DFT-PBEsol gives trigonal TaHf7N4 (#156) (biaxial ε∥ = -1.6%, (0001) plane) an electronic DOS in a window of about ±0.4 eV centered on the Fermi energy of 0.590 states/eV per atom, a strain-induced change in total energy of 10.21 meV/atom and a half-trace of the in-plane stress tensor (compression negative) of -7.018 GPa.